DFT results

crystal  space group  system  method  remark  largest local magnetic moment (spin contribution) [Bohr magnetons]
Cs2Cu3HfF12  R-3m  -  r2SCAN+rVV10  not the ground state  0.797
WAlO4  C2/m  Pb substituting for Al, 1 in 6  HSE06  doubtful: two programs disagree under PBEsol  0.498
hexagonal manganese selenide  P6₃mc, no. 186  -  r2SCAN  not the ground state  4.492
tetragonal Co₂CrS₄  P-42m, no. 111  -  HSE06  doubtful  2.281
MnS2  -  sheet  r2SCAN  -  3.123
Pt₄Pd₅Zn₄  -  slab model of the (110) surface, roughly 14 angstroms thick, using the ordered phase's crystallographic axes, outermost platinum atoms replaced by nickel  r2SCAN  doubtful  1.046
MnSnS4  -  sheet  PBEsol  doubtful: the moment doesn't fit the electron count, so bands are partly filled on this k-mesh  2.805
monoclinic VNbO₄  P2/c, no. 13  (001) slab, thickness t = 5.0 Å  HSE06  -  1.590